DFT results

| compound | symmetry | functional | remark | calculated band gap E_g [eV] |
|---|---|---|---|---|
| NiSnF8 | P-1 | HSE | - | 3.4 |
| Ba4Bi5As2 | P2/m | r2SCAN+rVV10 | - | 0.0 |
| Sr3Pb4Cu2S8 | P-1 | HSE | - | 1.7 |
| MnAl7Nb7WO32 | Pm | r2SCAN0 | - | 3.5 |
| BiZn6IO12 | R-3 | HSE | - | 2.4 |
| Ta3ZnN | Cmcm | r²SCAN | - | 0.0 |
| PbY8Ta3O21 | C2 | r2SCANh | - | 1.7 |
| Ca2Hf7O16 | R-3 | HSE | - | 6.0 |
| CsPr3CTe3 | P63/m | HSE | 4f levels left out | 0.2 |
| Ti16Ru15Cu | Fm-3m | r²SCAN | - | 0.0 |
| La3ThO6I | C2/m | HSE | - | 4.3 |
| LiMgCdGaO4 | P2/m | r²SCAN | - | 2.9 |